First-principles data

| compound | symmetry | method | remark | result | observed |
|---|---|---|---|---|---|
| Ag2HgGeTeS3 | Cm | r2SCAN+rVV10 shifted to the HSE06 gap | - | refractive index at long wavelengths 2.88; electronic permittivity 8.29; refractive index at 589 nm 3.11; birefringence at long wavelengths 0.110; birefringence at 589 nm 0.393; onset of direct absorption at 1 per μm 0.99 eV | - |
| Pd2VTe6 | Pnnm | r2SCAN+rVV10 | - | calculated band gap 0.00 eV | - |
| Co3Pa(BO3)4 | C2 | r2SCAN+U | - | distance to the next valence band of its spin 0.00 eV | - |
| SmFe2Ge2 | I4/mmm | DFT (r2SCAN) | - | site moments without 4f moments (Fe) 2.79 μB; site moments without 4f moments (Ge) -0.06 μB | - |
| zinc polonide | P63mc | r2SCAN+rVV10 | - | electron density of states mass 0.019 m_e; effective density of conduction states at 300 K 6.4e+16 per cm³; distance to the next conduction band 0.91 eV; hole mass 0.67 m_e; hole density of states mass 1.0 m_e; effective density of valence states at 300 K 2.6e+19 per cm³ | - |
| GdYbAg2 | Fm-3m | DFT (r2SCAN) | - | wavelength (dip in reflectance) 550 nm; reflectance (dip in reflectance) 42 % | - |
| Rb2AsP2 | Fmmm | r2SCAN+rVV10 | - | mean electron mass 0.82 m_e | - |
| PbTa2V2O11 | R-3m | r2SCAN shifted to the HSE06 gap | - | refractive index at long wavelengths 2.09; electronic permittivity 4.37; refractive index at 589 nm 2.16; birefringence at long wavelengths 0.042; birefringence at 589 nm 0.036; Abbe number 22 | - |
| C17H13BF2N2O | P-1 | r2SCAN+rVV10 | - | hole mass (at 4° from a) 7.9 m_e; hole mass (at 21° from [1−1−1]) 21 m_e | - |
| Ca3CuAl3Si2 | P-62m | DFT (r2SCAN) | - | interband ε2 (0.5 eV) 11; interband ε2 (0.75 eV) 13; interband ε2 (1 eV) 33; interband ε2 (1.25 eV) 38; interband ε2 (1.5 eV) 28; interband ε2 (2 eV) 27 | - |
| SrSnS2 | Cm | r2SCAN+rVV10 | - | density 4.29 g/cm³ | - |
| MgCu4Au | F-43m | DFT (r2SCAN) | - | mean Bader basin volume (Mg) 5.7 Å³; mean Bader basin volume (Cu) 13.3 Å³; mean Bader basin volume (Au) 22.5 Å³ | - |
| La2OSe2 | P21/c | DFT (r2SCAN) | - | bulk modulus 73 GPa | - |
| Sr2Ga2Al3 | C2/m | DFT (r2SCAN) | - | electrons per atom (filled shells, Ga 4s) 1.3; band centre from the Fermi level (filled shells, Ga 4s) -5.93 eV; electrons per atom (filled shells, Ga 4p) 2.6; band centre from the Fermi level (filled shells, Ga 4p) -2.12 eV; electrons per atom (filled shells, Al 3p) 2.4; band centre from the Fermi level (filled shells, Al 3p) -2.75 eV | - |
| CsRbAgP | P21/m | hybrid DFT (HSE06) | - | calculated least direct gap 1.66 eV; calculated band gap with spin-orbit coupling 1.65 eV | - |
| C6H8N12Zn | P-1 | r2SCAN+rVV10 | - | gap slope with pressure -48.1 meV/GPa; calculated gap slope with log volume 0.79 eV; calculated least direct gap slope with log volume 0.78 eV; hydrostatic bulk modulus 16.5 GPa | - |
| ordered Sn0.5Ge0.5Te | R3m | r2SCAN+rVV10 | - | mean Bader charge (Sn) 0.59 e; mean Bader charge (Ge) 0.41 e; mean Bader charge (Te) -0.50 e | - |
| Bi2AsS | R-3m | r2SCAN+rVV10 | elastically unstable | density 8.45 g/cm³ | - |
| C14H8N2 | P21/c | r2SCAN+rVV10 | - | electrons per atom (filled shells, C 2p) 2.8; band centre from the valence band top (filled shells, C 2p) -4.73 eV; electrons per atom (filled shells, H 1s) 0.7; band centre from the valence band top (filled shells, H 1s) -5.74 eV; electrons per atom (filled shells, N 2p) 3.5; band centre from the valence band top (filled shells, N 2p) -3.16 eV | - |
| MnFe3 | Fm-3m | DFT (r2SCAN) | - | plasma frequency 5.64 eV; rms Fermi velocity 4.12 ×10⁵ m/s; resistivity times mean free path 8.26 ×10⁻¹⁶ Ω m²; spin polarisation of current 43 % | - |
| CrTa3S6 | P6322 | DFT (r2SCAN) | - | states at Fermi level with spin-orbit coupling 0.18 per eV per atom; cohesive energy with spin-orbit coupling 5.62 eV/atom | - |
| FeRh3Sb8 | P2/m | DFT (r2SCAN) | - | largest spin moment within a sphere 2.08 μB | - |
| CrTiGeO6 | P42nm | r2SCAN+U | - | electrons per atom (filled shells, Ge 4p) 0.9; band centre from the valence band top (filled shells, Ge 4p) -5.26 eV; electrons per atom (filled shells, O 2p) 4.9; band centre from the valence band top (filled shells, O 2p) -3.13 eV | - |
| rock-salt AgBr | Fm-3m | DFT (r2SCAN) | - | gap slope with pressure -0.6 meV/GPa; calculated gap slope with log volume 0.03 eV; calculated least direct gap slope with log volume -3.61 eV; hydrostatic bulk modulus 45.3 GPa | bulk modulus 40.8 GPa (single crystal, 298 K, from single-crystal elastic constants); AgBr (phase not stated): pressure slope of the gap -15.1 meV/GPa (7 K, indirect exciton gap, resonant Raman scattering) |